Calculated properties

Compound, Space group, Theory, D(E) averaged from about 0.4 eV below to about 0.4 eV above EF [states/eV per atom]
NbNiAl2, "P4/mmm, no. 123", r²SCAN, 0.389